Computed values

PBEsol run on Ga2NAs [R3m], +1.6% biaxial strain in the (0001) plane finished: volume = 17.1 Å³ per atom
PBEsol run on Al6AsGa2N4Sb3 [Cm, #8] finished: lattice constant a = 12.88 Å, lattice constant b = 8.199 Å, lattice constant c = 6.251 Å, density = 4.573 g/cm³, mean distance to the nearest neighbour = 2.136 Å, β of the conventional cell = 118.6 °
PBEsol run on Mn2SSe [I41/amd, #141] (remark: not the ground state) finished: net moment = 2.13 μB per atom
rMS-RPBEl run on Y3Zn2Ga [P-3m1], +1.6% biaxial strain in the (0001) plane finished: theoretical band gap = 0.00 eV
r2SCAN run on chalcopyrite AgGaS2 [I-42d], +3.6% biaxial strain in the (100) plane finished: density = 4.572 g/cm³, mean distance to the nearest neighbour = 2.366 Å, longest distance from S to its first shell of neighbours = 2.582 Å, strain normal to the (100) plane = -4.851 % [measured: unstrained AgGaS2 (I-42d): density = 4.58 g/cm³]
r2SCAN run on CGd2N2O2 [P-3m1, #164], -0.8% biaxial strain in the (0001) plane finished: net moment = 2.00 μB per atom
PET-OMat-S (machine-learned potential) run on C2HfN2W3 [R-3m, #166] finished: bulk modulus = 313 GPa
SevenNet-l3i5 (machine-learned potential) run on CoRh3 [Pm-3m, #221], +0.75% uniaxial strain along [110] finished: energy relative to the unstrained cell = 0.634 meV/atom, uniaxial stress, positive in tension = 1.990 GPa
r2SCAN run on NaInAsH [P63mc] finished: theoretical band gap = 1.38 eV
MACE-MPA-0 (machine-learned potential) run on Nb5W [P4/mmm, #123] finished: volume = 17.9 Å³ per atom
r2SCAN run on Lu2MoN6W [R3, #146] finished: mean electron mass = 0.59 electron masses
HSE06 run on PbHfSe3 [Amm2] finished: onset of strong absorption (10 per μm) = 2.170 eV, reflectance at 589 nm = 37.00 %, refractive index at 589 nm = 4.080, extinction coefficient at 589 nm = 0.313, refractive index at 193 nm = 1.411, extinction coefficient at 193 nm = 1.899